Calculated properties

Q: What does r2SCAN0 give for a neutral Cd interstitial in CdGeTeO6 (space group P312) (27-atom cell)?
A: The calculated energy separation between the highest filled and lowest empty states is 2.500 eV.

Task: estimate the r2SCAN+D3(BJ)-ATM result for a Ta-for-Sr substitution in SrCaGe (space group P31m, trigonal) (1 in 9).
Answer: calculated energy separation between the highest filled and lowest empty states 0.069 eV

Q: What does HSE give for a neutral Si vacancy (8-fold site) in Ru₄Ge₃Si₃ (space group C2, monoclinic) (40-atom cell) (remark: doubtful: the k-points may have missed a band edge, or a crossing of bands)?
A: The calculated energy separation between the highest filled and lowest empty states is 0.321 eV.

Q: What does LDA give for a Ti-for-Sn substitution in HfSnPtS₆ (space group P3m1, trigonal) (1 in 4)?
A: The calculated energy separation between the highest filled and lowest empty states is 0.128 eV.

Q: What does HSE give for a neutral F vacancy (site 1 of 3) in KFeAgF₆ (space group C2, monoclinic) (27-atom cell)?
A: The calculated energy separation between the highest filled and lowest empty states is 1.958 eV, the total magnetization of the cell is 13 μB and the highest spin moment of any atom is 4.212 μB.

Task: estimate the DD-RSH-CAM result for a neutral Zn vacancy (site 3 of 5) in Mg₂HgZn₅S₈ (space group P3m1, trigonal) (64-atom cell).
Answer: calculated energy separation between the highest filled and lowest empty states 0.151 eV and highest spin moment of any atom 0.371 μB

Task: estimate the HSE result for a neutral In-on-As antisite (site 4 of 8) in In₃AlAs₄ (space group Cm, monoclinic) (48-atom cell).
Answer: calculated energy separation between the highest filled and lowest empty states 0.000 eV

Q: What does r2SCAN+rVV10 give for an In-for-Sn substitution (site 5 of 6) in Sn₃GeSi₂ (space group P3m1, trigonal) (1 in 18)?
A: The calculated energy separation between the highest filled and lowest empty states is 0.000 eV.

Q: What does r2SCAN+rVV10 give for Ba2HgSbBi (space group Cmc21)?
A: The calculated energy separation between the highest filled and lowest empty states is 0.063 eV.

Task: estimate the GGA-PBEsol result for a Te-for-Sb substitution (site 4 of 6) in In₅Al₃Sb₈ (space group Amm2, orthorhombic) (1 in 16).
Answer: calculated energy separation between the highest filled and lowest empty states 0.000 eV

Q: What does rVV10 give for an As-for-Se substitution (site 4 of 4) in Ga₃Se₂S (space group P3m1, trigonal) (1 in 12)?
A: The calculated energy separation between the highest filled and lowest empty states is 0.000 eV.

Task: estimate the GGA-PBEsol result for a Hf-for-Sn substitution in stannite-type Cu₂CdSnSe₄ (1 in 4).
Answer: calculated energy separation between the highest filled and lowest empty states 0.000 eV